First-principles data

Q: What does r²SCAN give for dizirconium silicide (#140) (+1.2% axial strain in the [110] direction)?
A: The average lateral strain is -0.270 %.